First-principles data

compound & case & functional & remark & minimum energy thermochemically required for the reaction at 0 K [eV] \\
\hline
electron-impact ion-pair formation from gas-phase OsO2 giving OsO⁺ and O⁻ & - & B2GP-PLYP-D3(BJ)//ωB97X-D3(BJ) & not checked against measurements; a ground state's spin is unsure & 14.20 \\
the gas-phase dissociative electron attachment e⁻ + IrOCl2 → IrOCl⁻ + Cl & - & PBE0-D3(BJ)//ωB97X-D3(BJ) & not checked against measurements; a ground state's spin is unsure & 0.52 \\
gas-phase dissociative electron attachment e⁻ + Mo(CO)(CNMe) → Mo(CO) + CNMe⁻ (as loosely held pieces) & CNMe: methyl isocyanide & r2SCAN-D4//ωB97X-D3(BJ) & not checked against measurements; a ground state's spin is unsure & 2.07 \\
gas-phase dissociative ionization e⁻ + Al(CH2Ph)Cl2 → AlCl2 + CH2Ph⁺ + 2 e⁻ & - & B2GP-PLYP-D3(BJ)//ωB97X-D3(BJ) & not checked against measurements & 10.13 \\
dissociative electron attachment to gas-phase AsFBr2 yielding AsBr2⁻ + F & - & CCSD(T)//ωB97X-D3(BJ) & not checked against measurements; a ground state's spin is unsure & 2.50 \\
electron-impact ion-pair formation from gas-phase SbOCl2 giving SbCl2⁺ and O⁻ & - & ωB97M-V//ωB97X-D3(BJ) & not checked against measurements & 9.80 \\
gas-phase dissociative ionization e⁻ + AsH2(OMe) → AsH2 + OCH3⁺ (rearranged) + 2 e⁻ & - & B2GP-PLYP-D3(BJ)//ωB97X-D3(BJ) & not checked against measurements & 10.00 \\
electron attachment to an isolated SnF3(OH) molecule with dissociation into neutral SnF3 and the OH⁻ anion & - & ωB97M-V//ωB97X-D3(BJ) & not checked against measurements & 1.90 \\
gas-phase dissociative electron attachment e⁻ + In(MeCp)Me → InMe⁻ + MeCp & - & r2SCAN-D4//ωB97X-D3(BJ) & not checked against measurements & 0.88 \\
gas-phase dissociative electron attachment e⁻ + InH2(NHtBu) → InH2⁻ + NHtBu & - & PBE0-D3(BJ)//ωB97X-D3(BJ) & not checked against measurements & 1.57 \\
gas-phase ion-pair formation e⁻ + SnMeBr → SnMe⁺ + Br⁻ + e⁻ & - & B2GP-PLYP-D3(BJ)//ωB97X-D3(BJ) & not checked against measurements & 6.96 \\
gas-phase dissociative ionization e⁻ + InMe(dmp) → InMe + dmp⁺ (rearranged) + 2 e⁻ & dmp: 3-dimethylaminopropyl & B2GP-PLYP-D3(BJ)//ωB97X-D3(BJ) & not checked against measurements & 6.42 \\
the gas-phase dissociative ionization e⁻ + SiH3(iBu) → SiH3 + iBu⁺ (rearranged) + 2 e⁻ & - & B2GP-PLYP-D3(BJ)//ωB97X-D3(BJ) & not checked against measurements & 10.01 \\
the gas-phase ion-pair formation e⁻ + FeCpCl(CO)2 → FeCp(CO)2⁺ + Cl⁻ + e⁻ & - & r2SCAN-D4//ωB97X-D3(BJ) & not checked against measurements & 6.81 \\
gas-phase dissociative ionization e⁻ + RuCpEt → RuCp + C2H5⁺ + 2 e⁻ & - & PBE0-D3(BJ)//ωB97X-D3(BJ) & not checked against measurements & 11.20 \\
gas-phase dissociative ionization e⁻ + InCl(OiPr) → In(OiPr)⁺ + Cl + 2 e⁻ & - & CCSD(T)//ωB97X-D3(BJ) & not checked against measurements & 10.29 \\